DFT results

Hf2TiCrN4 in I-4m2, neutral Cr_Ti, periodic cell with 32 atoms
functional: r2SCAN meta-GGA
remark: doubtful
mean radial shift ⟨Δr⟩ of the defect's first neighbours (negative if inward): -0.035 angstrom
maximum host-atom displacement: 0.043 angstrom

TiNbC2 in P4/mmm, neutral V_Ti, periodic cell with 32 atoms
functional: r2SCAN meta-GGA
mean radial shift ⟨Δr⟩ of the defect's first neighbours (negative if inward): 0.086 angstrom
maximum host-atom displacement: 0.092 angstrom

Ca6ZnAl in C2/m, neutral V_Ca (13-fold site), periodic cell with 32 atoms
functional: r2SCAN meta-GGA
mean radial shift ⟨Δr⟩ of the defect's first neighbours (negative if inward): 0.013 angstrom
maximum host-atom displacement: 0.561 angstrom

Cd4GeSiO8 in P2/m, neutral Si_Cd (site 1 of 2), periodic cell with 28 atoms
functional: r2SCAN meta-GGA
mean radial shift ⟨Δr⟩ of the defect's first neighbours (negative if inward): -0.222 angstrom
maximum host-atom displacement: 0.508 angstrom

In5GaTe4Se2 in P3m1, neutral Te vacancy (site 4 of 4), 36-atom cell
functional: r2SCAN meta-GGA
mean radial shift ⟨Δr⟩ of the defect's first neighbours (negative if inward): -0.402 angstrom
maximum host-atom displacement: 1.102 angstrom

Ca2CoCuN2 in Pmmm, neutral N vacancy (next to 2 Co), 24-atom cell
functional: r2SCAN meta-GGA
mean radial shift ⟨Δr⟩ of the defect's first neighbours (negative if inward): -0.067 angstrom
maximum host-atom displacement: 0.068 angstrom

Pt5AlSn in P4/mmm, neutral Al_Sn, periodic cell with 28 atoms
functional: r2SCAN meta-GGA
mean radial shift ⟨Δr⟩ of the defect's first neighbours (negative if inward): -0.059 angstrom
maximum host-atom displacement: 0.397 angstrom

La3Rh2AgIn3 in P31m, neutral V_La, periodic cell with 27 atoms
functional: GGA-PBEsol
mean radial shift ⟨Δr⟩ of the defect's first neighbours (negative if inward): -0.153 angstrom
maximum host-atom displacement: 1.516 angstrom

Mg3Y3CuZnGa in P3, neutral V_Mg, periodic cell with 27 atoms
functional: r2SCAN meta-GGA
mean radial shift ⟨Δr⟩ of the defect's first neighbours (negative if inward): 0.001 angstrom
maximum host-atom displacement: 0.097 angstrom

Sr2PtPd3Ga4 in P-4m2, neutral V_Pd (4-fold site), periodic cell with 30 atoms
functional: r2SCAN meta-GGA
mean radial shift ⟨Δr⟩ of the defect's first neighbours (negative if inward): -0.153 angstrom
maximum host-atom displacement: 0.181 angstrom

Zr5BSn3 in P6_3/mcm, neutral V_Sn, periodic cell with 36 atoms
functional: r2SCAN meta-GGA
mean radial shift ⟨Δr⟩ of the defect's first neighbours (negative if inward): -0.026 angstrom
maximum host-atom displacement: 0.120 angstrom

Sr2Bi2O5 in P2_1/c, neutral V_Bi, periodic cell with 36 atoms
functional: r2SCAN meta-GGA
mean radial shift ⟨Δr⟩ of the defect's first neighbours (negative if inward): 0.342 angstrom
maximum host-atom displacement: 0.865 angstrom

MgCuIn4 in I4/mcm, neutral V_Cu, periodic cell with 24 atoms
functional: r2SCAN meta-GGA
mean radial shift ⟨Δr⟩ of the defect's first neighbours (negative if inward): -0.037 angstrom
maximum host-atom displacement: 0.052 angstrom

NbMnRu2 in P4/mmm, neutral Nb_Mn, periodic cell with 32 atoms
functional: r2SCAN meta-GGA
mean radial shift ⟨Δr⟩ of the defect's first neighbours (negative if inward): -0.009 angstrom
maximum host-atom displacement: 0.082 angstrom

Cd5Zn2Se3Te4 in P1, neutral Zn_Te (site 3 of 4), periodic cell with 28 atoms
functional: GGA-PBEsol
mean radial shift ⟨Δr⟩ of the defect's first neighbours (negative if inward): -0.172 angstrom
maximum host-atom displacement: 0.891 angstrom

Sc2ZnVO6 in P1, neutral Va_Sc (site 2 of 2), periodic cell with 30 atoms
functional: r2SCAN meta-GGA
mean radial shift ⟨Δr⟩ of the defect's first neighbours (negative if inward): 0.149 angstrom
maximum host-atom displacement: 0.283 angstrom

LaScSn6 in P4/mmm, neutral La vacancy, 32-atom cell
functional: r2SCAN meta-GGA
mean radial shift ⟨Δr⟩ of the defect's first neighbours (negative if inward): -0.172 angstrom
maximum host-atom displacement: 0.194 angstrom

Ti3TaCoAl5 in P4mm, neutral Co_Ti (site 3 of 3), periodic cell with 40 atoms
functional: GGA-PBEsol
mean radial shift ⟨Δr⟩ of the defect's first neighbours (negative if inward): -0.047 angstrom
maximum host-atom displacement: 0.084 angstrom

Y6BiAs2S3 in P-1, neutral V_S (site 1 of 2), periodic cell with 36 atoms
functional: r2SCAN meta-GGA
mean radial shift ⟨Δr⟩ of the defect's first neighbours (negative if inward): 0.031 angstrom
maximum host-atom displacement: 0.041 angstrom

Ta3Nb3AsP5 in P1, neutral Nb_P (site 2 of 5), periodic cell with 48 atoms
functional: r2SCAN meta-GGA
mean radial shift ⟨Δr⟩ of the defect's first neighbours (negative if inward): 0.133 angstrom
maximum host-atom displacement: 0.246 angstrom

RbVBr3 in P6_3/mmc, neutral Va_Rb, periodic cell with 30 atoms
functional: r2SCAN meta-GGA
mean radial shift ⟨Δr⟩ of the defect's first neighbours (negative if inward): 0.038 angstrom
maximum host-atom displacement: 0.074 angstrom

NiCo2Te4 in I4_1/amd, neutral Co_Ni, periodic cell with 28 atoms
functional: r2SCAN meta-GGA
mean radial shift ⟨Δr⟩ of the defect's first neighbours (negative if inward): -0.034 angstrom
maximum host-atom displacement: 0.034 angstrom

Sc6Si2Te3Se in P-1, neutral Sc_Si, periodic cell with 36 atoms
functional: r2SCAN meta-GGA
remark: doubtful: the cell, or its vacuum, may be too small for this result
mean radial shift ⟨Δr⟩ of the defect's first neighbours (negative if inward): 0.200 angstrom
maximum host-atom displacement: 1.001 angstrom

NbWS2Se2 in P3m1, neutral V_Nb (next to 6 Se), periodic cell with 48 atoms
functional: r2SCAN+rVV10
mean radial shift ⟨Δr⟩ of the defect's first neighbours (negative if inward): 0.014 angstrom
maximum host-atom displacement: 0.072 angstrom